1. insertion reaction WF6 + SiHCl → W(SiHClF)F5 in the gas phase: transition-state theory with Eckart tunneling on r2SCAN-D4//ωB97X-D3(BJ) (remark: the same calculation in ωB97M-V missed its lab check on rates; may be far slower at low pressure) log10 k at 100 °C (high-pressure limit, k in cm³ molecule⁻¹ s⁻¹) -15.5, log10 k at 200 °C (high-pressure limit, k in cm³ molecule⁻¹ s⁻¹) -15.1, log10 k at 300 °C (high-pressure limit, k in cm³ molecule⁻¹ s⁻¹) -14.8, log10 k at 400 °C (high-pressure limit, k in cm³ molecule⁻¹ s⁻¹) -14.6
2. pre-reactive complex for gas-phase ligand exchange between WH2(O)F2 and BH3 to form WH3(O)F and BH2F, singlet: ωB97M-V//ωB97X-D3(BJ) (remark: not checked against measurements) enthalpy change from the free reactants at 298 K -80.7 kJ/mol
3. rutile titanium(IV) oxide, Ga-for-Ti substitution next to H at an interstitial site (Ga_Ti–H_i), charge -1, spin 1/2, about C1 symmetry, nucleus: O with 3 Ti at 1.87 to 2.04 Å, 2.04 Å from the atom with the most spin: PBEsol on HSE06 geometries (remark: the sign means little, as η is near 1) e²qQ/h for ¹⁷O 0.95 MHz
4. OH-terminated α-cristobalite SiO2(101) with 4.9 single Si-OH groups per nm², band of the symmetric Ru-C stretch of CH bonded to two C and Ru (one mode per cell) at the reacting site before the step O-Ru(C5H5)* + H2O → O-Ru(OH)* + CpH (earlier: RuCp2 binds at O-H and loses Cp as CpH), 1.6 nm² cell: PBEsol (remark: not checked against measurements; less sure, as it couples to atoms that were held; rough, from few k-points) in-plane infrared intensity Ix + Iy per cell 6.5 km/mol
5. CH2CCHC(CH2)O(ads) → CH2CCHCCH2(ads) + O(ads) on Al/Cu-terminated η2-CuAl(001) in the b < c < a axis setting: r2SCAN+rVV10//rev-vdW-DF2 (remark: not checked against measurements) reaction energy at infinite separation of the adsorbed species 0.15 eV
6. amorphous multicomponent oxide with In, Ga and Zn cations in a mole ratio of 3:1:1, Ga atom (bonded to 5 O; 3.82 Å from the defect) at an O vacancy holding two H (charge 0; as two H on metals; the missing O was bonded to 1 In and 2 Ga; nearest metals Ga at 2.0 Å, Ga at 2.2 Å, In at 2.7 Å, In at 3.4 Å and In at 3.6 Å): HSE06 on r2SCAN geometries (remark: such values missed their lab check; a learned potential made the glass; the sign means little, as η is near 1) C_Q (e²qQ/h) of ⁷¹Ga 18.1 MHz
7. Ge4SeS3 (P-1), interstitial Mo, an ordered alloy: r2SCAN+rVV10 closest molybdenum–sulfur distance, charge state +4 2.41 angstrom, closest molybdenum–germanium distance, charge state +2 2.45 angstrom, closest molybdenum–germanium distance, charge state 0 2.39 angstrom, closest molybdenum–germanium distance, charge state -2 2.46 angstrom, closest molybdenum–sulfur distance, charge state -4 2.40 angstrom
8. gaseous TiCl2(OEt), name: dichloro(ethoxo)titanium: binary-encounter-Bethe (BEB) theory on Hartree-Fock orbitals with an ωB97M-V threshold (remark: not checked against measurements) total ionization cross section at an incident electron energy of 10 eV 0.0844 Å², total ionization cross section at an incident electron energy of 12 eV 0.202 Å², total ionization cross section at an incident electron energy of 15 eV 1.62 Å², total ionization cross section at an incident electron energy of 20 eV 5.19 Å²
9. zinc-blende GaP (F-43m), Re on Ga's site, in its lowest form at each charge: HSE06 (remark: a doubtful electronic state; not checked against measurements) ε(+1/0) − E_VBM at ΔV/V = -1.5% (hydrostatic) 0.375 eV, ε(+1/0) − E_VBM at ΔV/V = +1.5% (hydrostatic) 0.414 eV, (+1/0) transition level above the valence band maximum under -2% biaxial (001) in-plane strain, for the lowest-energy orientation 0.307 eV, thermodynamic transition level (+1/0) relative to the valence band maximum, uniaxial stress along [110] giving -1% strain, energetically preferred orientation 0.332 eV, thermodynamic transition level (+1/0) relative to the valence band maximum, uniaxial stress along [110] giving +1% strain, energetically preferred orientation 0.365 eV
10. amorphous InGaZnO4 cooled from the melt at 3 K/ps, Ga atom (bonded to 4 O; 2.89 Å from the defect) at an O vacancy holding one H (charge -1; as H on metal; the missing O was bonded to 1 In, 1 Ga and 1 Zn; nearest metals Ga at 1.6 Å, In at 1.9 Å, Zn at 1.9 Å, Ga at 3.2 Å and In at 3.5 Å): r²SCAN (remark: not checked against measurements; a learned potential made the glass; metals trap two of the electrons, and in HSE06 such forms are almost never as stable as charge +1; includes a lasting rearrangement of the glass; without the cell's charged background, about 0.2 eV higher per unit of positive charge; with the core hole its sign may differ) initial-state ΔBE(Ga 1s) vs. the Ga mean in the defect-free film 0.36 eV, initial-state chemical shift of the Ga 1s XPS binding energy from the same atom's defect-free value -0.07 eV
11. unsupported 6-cation-layer Hf0.5Zr0.5O2 (001) slab cleaved from the antipolar Pbca phase, indexed on a 10.0 × 5.2 × 5.1 Å cell, Hf and Zr in alternate planes, with 2 × (O replaced by 2 F) on each face per 53 Å² cell: r2SCAN+rVV10 (remark: not checked against measurements) average cation Bader charge in cation layer 1 from the surface (averaged over both surfaces) 2.68 e, average cation Bader charge in cation layer 2 from the surface (averaged over both surfaces) 2.67 e, average cation Bader charge in cation layer 3 from the surface (averaged over both surfaces) 2.67 e
12. surface-fluorinated rutile-type SnO2(110) with an areal F density of 9.3 nm⁻², reaction Sn(Me2amd)* + F* + H(Me2amd)(g) → Sn(Me2amd)2* + HF(g) (Me2amd = N,N'-dimethylacetamidinate) at a top Sn atom (originally bonded to 5 O and 1 F), 1.29 nm² cell: HSE06-D3(BJ)//r2SCAN+rVV10 (remark: not checked against measurements; a state may be metastable; sensitive to the slab's thickness) ligand uptake energy (negative = exothermic) 0.66 eV
13. F-transfer step from adsorbed IrF4 to the Ir(100) surface, IrF4* → IrF3* + F*: optB88-vdW//rev-vdW-DF2 (remark: the same calculation in rev-vdW-DF2 missed its lab check) activation energy from the adsorbed reactant 0.35 eV
14. reaction Ni(EtCp)2* → Ni(EtCp)* + (EtCp)* on Ni/Si-terminated NiSi(111) precovered with 1.3 (EtCp) per nm², 1.54 nm² cell: r2SCAN+rVV10//rev-vdW-DF2 (remark: this method puts whole depositions too far uphill) reaction energy at infinite separation of the adsorbed species -2.67 eV
15. polar orthorhombic (Pca21) HfO2 with Gd on 6.25% of the cation sites and compensating vacancies on 1.56% of the O sites, (111) film at -1% biaxial strain, one quasi-random Hf30Gd2O63 cell, uniform polarization reversal with the polar and spacer layers swapping roles: r²SCAN (remark: the same calculation in r2SCAN+rVV10 missed its lab check; real films switch at far lower fields) intrinsic switching field from the maximum slope of the energy path, forward 14.0 MV/cm, intrinsic coercive field for backward switching, from the steepest slope of the energy path 10.4 MV/cm
16. SiICH3 adsorbed on Si/Ti-terminated C54-TiSi2(131) (axes a < b < c): optB88-vdW//rev-vdW-DF2 (remark: the same calculation in rev-vdW-DF2 missed its lab check) formation energy relative to CH4(g), SiH4(g), HI(g) and H2(g) -1.96 eV